Computed values

orthorhombic CrAsO4 (chromium(III) arsenate) [#63] was studied in DFT-HSE06, where its calculated min. direct gap equals 3.96 eV.

stillwellite-type calcium borophosphate was studied in r2SCAN shifted to the HSE06 gap, where its refractive index in the long-wavelength limit equals 1.65, its electronic contribution to the dielectric constant equals 2.73, its refractive index n (λ = 589 nm) equals 1.66, its long-wavelength refractive-index anisotropy equals 0.012, its optical anisotropy Δn (589 nm) equals 0.012 and its νd equals 85.

Within DFT-r2SCAN, rhombohedral BaAu5In [#166] is found to have a Vzz(In) of -13.0 ×10²¹ V/m², an In-site field-gradient asymmetry parameter of 0.00, a magnitude of CQ(In) of 243 MHz and a frequency of the uppermost In NQR line of 40.5 MHz.

Within r2SCAN+U+rVV10, monoclinic LiTlMn2Br6 [#15] is found to have a Li–Br nearest-neighbor distance of 2.48 Å, a Mn–Br nearest-neighbor distance of 2.48 Å and a Tl–Br nearest-neighbor distance of 3.23 Å.

cubic U3Ni3Sb4 [#220] was studied in DFT-r2SCAN, where its saturation magnetisation μ_0M_s equals 0.33 T.

tetragonal Sb3O2S3 [#139] was studied in r2SCAN+rVV10, where its ⟨q_Bader⟩(Sb) equals 1.62 e, its ⟨q_Bader⟩(O) equals -1.27 e and its ⟨q_Bader⟩(S) equals -0.78 e.

orthorhombic MgNiGa2 [#63] was studied in DFT-r2SCAN, where its Drude plasma frequency equals 5.86 eV, its root-mean-square Fermi velocity equals 7.83 ×10⁵ m/s, its resistivity–mean free path product (ρλ) equals 11.8 ×10⁻¹⁶ Ω m², its lowest plasma frequency ωp equals 4.50 eV, its largest principal value of ωp equals 6.54 eV and its ρλ along the most favorable axis equals 9.77 ×10⁻¹⁶ Ω m².

Within DFT-r2SCAN, tetragonal InGaSn5 [#123] is found to have a hyperbolic bandwidth of 0.00 eV and an absorptive part ε2 of the interband dielectric function averaged from 800 to 2500 nm of 92.

Within r2SCAN+rVV10, Rb2NaYBr6 [P21/c] is found to have an out-of-plane hole effective mass (⊥ ab) of 5.3 m₀, an effective mass of holes in the a direction of 7.2 m₀ and a mh* (∥ b) of 9.0 m₀.

Within DFT-r2SCAN, monoclinic Sr3PdAu3 [#12] is found to have a formation energy of -0.77 eV atom⁻¹.

Within DFT-r2SCAN, orthorhombic Ni2Si (dinickel silicide) [#63] is found to have a DOS at EF of 0.55 per eV per atom.

Within DFT-r2SCAN, tetragonal LaNiPtAl2 [#129] is found to have an interband part of Im ε(ω) at a photon energy of 0.5 eV of 87, an interband part of Im ε(ω) at a photon energy of 0.75 eV of 48, an interband part of Im ε(ω) at a photon energy of 1 eV of 41, an interband part of Im ε(ω) at a photon energy of 1.25 eV of 20, an interband part of Im ε(ω) at a photon energy of 1.5 eV of 19 and an interband part of Im ε(ω) at a photon energy of 2 eV of 15.